At the r2SCAN+rVV10 level, CaZr4Se8 [R-3m] shows a plasma frequency ωp of 2.96 eV, a vF,rms of 4.97 ×10⁵ m/s, a product of electrical resistivity ρ and carrier mean free path λ of 29.0 ×10⁻¹⁶ Ω m², an ωp,min of 1.35 eV, a maximum plasma energy ħω_p of 3.50 eV and a product of bulk resistivity and mean free path (ρ0λ) along the optimal axis of 20.9 ×10⁻¹⁶ Ω m².

At the r²SCAN level, MgHfPd4Zn2 [P4/mmm] shows a plasma frequency ωp of 5.67 eV, a vF,rms of 6.69 ×10⁵ m/s, a product of electrical resistivity ρ and carrier mean free path λ of 11.1 ×10⁻¹⁶ Ω m², an ωp,min of 3.97 eV, a maximum plasma energy ħω_p of 6.35 eV and a product of bulk resistivity and mean free path (ρ0λ) along the optimal axis of 8.88 ×10⁻¹⁶ Ω m².

According to r²SCAN, LiScPu2S4 [P2/m] has a plasma frequency ωp of 0.73 eV, a vF,rms of 1.17 ×10⁵ m/s, a product of electrical resistivity ρ and carrier mean free path λ of 127 ×10⁻¹⁶ Ω m², an ωp,min of 0.36 eV, a maximum plasma energy ħω_p of 0.98 eV and a product of bulk resistivity and mean free path (ρ0λ) along the optimal axis of 73.0 ×10⁻¹⁶ Ω m².

According to r²SCAN, V3Mo2Pd [P4/mmm] has a plasma frequency ωp of 3.41 eV, a vF,rms of 3.03 ×10⁵ m/s, a product of electrical resistivity ρ and carrier mean free path λ of 14.8 ×10⁻¹⁶ Ω m², an ωp,min of 2.42 eV, a maximum plasma energy ħω_p of 3.82 eV and a product of bulk resistivity and mean free path (ρ0λ) along the optimal axis of 11.6 ×10⁻¹⁶ Ω m².

According to r²SCAN, GdRh5 [P6/mmm] has a plasma frequency ωp of 5.23 eV, a vF,rms of 3.85 ×10⁵ m/s, a product of electrical resistivity ρ and carrier mean free path λ of 7.63 ×10⁻¹⁶ Ω m², an ωp,min of 4.95 eV, a maximum plasma energy ħω_p of 5.73 eV and a product of bulk resistivity and mean free path (ρ0λ) along the optimal axis of 6.22 ×10⁻¹⁶ Ω m².

According to r2SCAN+rVV10, NbAsSe3 [Pnma] has a plasma frequency ωp of 1.02 eV, a vF,rms of 1.66 ×10⁵ m/s, a product of electrical resistivity ρ and carrier mean free path λ of 89.4 ×10⁻¹⁶ Ω m², an ωp,min of 0.47 eV, a maximum plasma energy ħω_p of 1.45 eV and a product of bulk resistivity and mean free path (ρ0λ) along the optimal axis of 45.7 ×10⁻¹⁶ Ω m².

According to r²SCAN, SrLa2MgCo [P4/mmm] has a plasma frequency ωp of 2.94 eV, a vF,rms of 3.80 ×10⁵ m/s, a product of electrical resistivity ρ and carrier mean free path λ of 24.5 ×10⁻¹⁶ Ω m², an ωp,min of 2.57 eV, a maximum plasma energy ħω_p of 3.11 eV and a product of bulk resistivity and mean free path (ρ0λ) along the optimal axis of 22.2 ×10⁻¹⁶ Ω m².

According to r²SCAN, Pd6Ge2P [P-62m] has a plasma frequency ωp of 4.29 eV, a vF,rms of 7.83 ×10⁵ m/s, a product of electrical resistivity ρ and carrier mean free path λ of 21.5 ×10⁻¹⁶ Ω m², an ωp,min of 3.92 eV, a maximum plasma energy ħω_p of 4.46 eV and a product of bulk resistivity and mean free path (ρ0λ) along the optimal axis of 19.3 ×10⁻¹⁶ Ω m².

According to r²SCAN, Ca3Cu4Si4 [Immm] has a plasma frequency ωp of 3.88 eV, a vF,rms of 4.72 ×10⁵ m/s, a product of electrical resistivity ρ and carrier mean free path λ of 16.5 ×10⁻¹⁶ Ω m², an ωp,min of 3.56 eV, a maximum plasma energy ħω_p of 4.37 eV and a product of bulk resistivity and mean free path (ρ0λ) along the optimal axis of 13.4 ×10⁻¹⁶ Ω m².

At the r²SCAN level, Ba3RhN3 [P6_3/m] shows a plasma frequency ωp of 1.85 eV, a vF,rms of 2.44 ×10⁵ m/s, a product of electrical resistivity ρ and carrier mean free path λ of 42.2 ×10⁻¹⁶ Ω m², an ωp,min of 0.43 eV, a maximum plasma energy ħω_p of 3.15 eV and a product of bulk resistivity and mean free path (ρ0λ) along the optimal axis of 15.2 ×10⁻¹⁶ Ω m².

According to r²SCAN, V6Ru5Ir [P2/m] has a plasma frequency ωp of 2.50 eV, a vF,rms of 2.67 ×10⁵ m/s, a product of electrical resistivity ρ and carrier mean free path λ of 23.7 ×10⁻¹⁶ Ω m², an ωp,min of 1.73 eV, a maximum plasma energy ħω_p of 3.42 eV and a product of bulk resistivity and mean free path (ρ0λ) along the optimal axis of 13.1 ×10⁻¹⁶ Ω m².

According to r²SCAN, YMgGa3 [Cmcm] has a plasma frequency ωp of 4.35 eV, a vF,rms of 6.35 ×10⁵ m/s, a product of electrical resistivity ρ and carrier mean free path λ of 17.8 ×10⁻¹⁶ Ω m², an ωp,min of 3.17 eV, a maximum plasma energy ħω_p of 4.84 eV and a product of bulk resistivity and mean free path (ρ0λ) along the optimal axis of 14.9 ×10⁻¹⁶ Ω m².

According to r²SCAN, Au8ZnGa2 [P-1] has a plasma frequency ωp of 5.77 eV, a vF,rms of 10.0 ×10⁵ m/s, a product of electrical resistivity ρ and carrier mean free path λ of 15.6 ×10⁻¹⁶ Ω m², an ωp,min of 5.42 eV, a maximum plasma energy ħω_p of 6.03 eV and a product of bulk resistivity and mean free path (ρ0λ) along the optimal axis of 14.6 ×10⁻¹⁶ Ω m².

At the r²SCAN level, HfAl8 [I4/mmm] shows a plasma frequency ωp of 5.76 eV, a vF,rms of 6.65 ×10⁵ m/s, a product of electrical resistivity ρ and carrier mean free path λ of 10.8 ×10⁻¹⁶ Ω m², an ωp,min of 5.29 eV, a maximum plasma energy ħω_p of 5.98 eV and a product of bulk resistivity and mean free path (ρ0λ) along the optimal axis of 10.1 ×10⁻¹⁶ Ω m².

According to r²SCAN, Fe4Co [Fmmm] has a plasma frequency ωp of 6.42 eV, a vF,rms of 6.22 ×10⁵ m/s, a product of electrical resistivity ρ and carrier mean free path λ of 9.27 ×10⁻¹⁶ Ω m², an ωp,min of 6.27 eV, a maximum plasma energy ħω_p of 6.61 eV and a product of bulk resistivity and mean free path (ρ0λ) along the optimal axis of 8.04 ×10⁻¹⁶ Ω m².

According to r²SCAN, Sr3Rh7Sn2 [R-3m] has a plasma frequency ωp of 2.42 eV, a vF,rms of 2.25 ×10⁵ m/s, a product of electrical resistivity ρ and carrier mean free path λ of 21.8 ×10⁻¹⁶ Ω m², an ωp,min of 2.42 eV, a maximum plasma energy ħω_p of 2.44 eV and a product of bulk resistivity and mean free path (ρ0λ) along the optimal axis of 21.0 ×10⁻¹⁶ Ω m².

At the r²SCAN level, La4ScAg3 [Pmmm] shows a plasma frequency ωp of 2.88 eV, a vF,rms of 3.11 ×10⁵ m/s, a product of electrical resistivity ρ and carrier mean free path λ of 19.8 ×10⁻¹⁶ Ω m², an ωp,min of 2.57 eV, a maximum plasma energy ħω_p of 3.29 eV and a product of bulk resistivity and mean free path (ρ0λ) along the optimal axis of 15.7 ×10⁻¹⁶ Ω m².

At the r²SCAN level, KFeTiSe3 [P2_1/m] shows a plasma frequency ωp of 0.84 eV, a vF,rms of 1.56 ×10⁵ m/s, a product of electrical resistivity ρ and carrier mean free path λ of 119 ×10⁻¹⁶ Ω m², an ωp,min of 0.25 eV, a maximum plasma energy ħω_p of 1.09 eV and a product of bulk resistivity and mean free path (ρ0λ) along the optimal axis of 74.3 ×10⁻¹⁶ Ω m².

According to r²SCAN, Sc2Ni2Rh4C [I4/mmm] has a plasma frequency ωp of 3.91 eV, a vF,rms of 3.87 ×10⁵ m/s, a product of electrical resistivity ρ and carrier mean free path λ of 13.5 ×10⁻¹⁶ Ω m², an ωp,min of 3.32 eV, a maximum plasma energy ħω_p of 4.17 eV and a product of bulk resistivity and mean free path (ρ0λ) along the optimal axis of 12.3 ×10⁻¹⁶ Ω m².

According to r²SCAN, Sc5Co4Sn [P4/mmm] has a plasma frequency ωp of 3.73 eV, a vF,rms of 5.37 ×10⁵ m/s, a product of electrical resistivity ρ and carrier mean free path λ of 20.8 ×10⁻¹⁶ Ω m², an ωp,min of 2.21 eV, a maximum plasma energy ħω_p of 4.30 eV and a product of bulk resistivity and mean free path (ρ0λ) along the optimal axis of 15.6 ×10⁻¹⁶ Ω m².

According to r2SCAN+rVV10, La2YMgN [P4/mmm] has a plasma frequency ωp of 3.46 eV, a vF,rms of 3.77 ×10⁵ m/s, a product of electrical resistivity ρ and carrier mean free path λ of 16.3 ×10⁻¹⁶ Ω m², an ωp,min of 3.12 eV, a maximum plasma energy ħω_p of 3.61 eV and a product of bulk resistivity and mean free path (ρ0λ) along the optimal axis of 14.7 ×10⁻¹⁶ Ω m².

At the r²SCAN level, TiMnIrZn [F-43m] shows a plasma frequency ωp of 3.88 eV, a vF,rms of 3.74 ×10⁵ m/s, a product of electrical resistivity ρ and carrier mean free path λ of 13.8 ×10⁻¹⁶ Ω m² and a transport spin polarisation of 66 %.

At the r²SCAN level, AgAl5 [P-3m1] shows a plasma frequency ωp of 8.63 eV, a vF,rms of 11.3 ×10⁵ m/s, a product of electrical resistivity ρ and carrier mean free path λ of 8.04 ×10⁻¹⁶ Ω m², an ωp,min of 7.66 eV, a maximum plasma energy ħω_p of 9.08 eV and a product of bulk resistivity and mean free path (ρ0λ) along the optimal axis of 7.38 ×10⁻¹⁶ Ω m².

At the r²SCAN level, La2RhIrB2N2 [P-4m2] shows a plasma frequency ωp of 3.68 eV, a vF,rms of 6.28 ×10⁵ m/s, a product of electrical resistivity ρ and carrier mean free path λ of 24.1 ×10⁻¹⁶ Ω m², an ωp,min of 3.49 eV, a maximum plasma energy ħω_p of 3.77 eV and a product of bulk resistivity and mean free path (ρ0λ) along the optimal axis of 22.8 ×10⁻¹⁶ Ω m².